Al8 Ca1 Cd1 O14 [C2], under uniaxial strain of +1.5% in the [010] direction; r2SCAN meta-GGA; unit-cell edge length a 12.67 Å; b lattice parameter 9.004 Å; c-axis length 5.405 Å; density ρ 3.317 g cm⁻³; mean nearest-neighbor separation 1.797 Å; shortest O nearest-neighbour distance 1.733 Å
Li2 O3 Ti1 [Cmmm]; r2SCAN meta-GGA; unit-cell edge length a 3.972 Å; b lattice parameter 9.344 Å; c-axis length 2.968 Å; density ρ 3.308 g cm⁻³; mean nearest-neighbor separation 1.960 Å; average nearest-neighbor distance around Ti (CN = 6) 1.970 Å [experimental value: Li2 O3 Ti1 (C2/c): density 3.42 g/cm³]